Computed values

GaInAl₂PSb₃ in Amm2 by DFT-r2SCAN => average nearest-neighbor distance around Al (CN = 4) 2.610 Å